Computed values

| crystal | symmetry | theory | E_form [eV/atom] |
|---|---|---|---|
| Pd2ZnSi | P21 | r2SCAN | -0.6 |
| BiSbTe3 | P2/m | optB86b-vdW | -0.2 |
| Sr2Cu3NbO6 | P6_3/mcm | r2SCAN | -2.1 |
| KGaTe2 | I4/mcm | r2SCAN | -0.8 |
| Ca12PbO13 | I4/m | HSE06 | -2.8 |
| Al8CrW11O48 | P2 | r2SCAN | -2.6 |
| RbCaAu2As2 | P6_3/mmc | r2SCAN | -0.7 |
| CsInB2N2 | P6_3/mmc | r2SCAN | -1.0 |
| TiNb4S4 | I4/m | r2SCAN | -1.1 |
| Ba3LaRu2Ta2O12 | P-4m2 | r2SCAN | -2.8 |
| GaAlGe5O13 | P-1 | r2SCAN+rVV10 | -2.1 |
| Li2Sr4MgZn3Ga2N8 | P1 | r2SCAN | -0.6 |
| Ca2ScGaO5 | Pnma | HSE06 | -2.9 |
| Mg2PtCu3 | R-3m | r2SCAN | -0.4 |
| K5Sc6Zr12O12N12 | C2/m | r2SCAN | -2.5 |
| LiLaAg15Ga8Al7Se32 | P1 | HSEsol | -0.7 |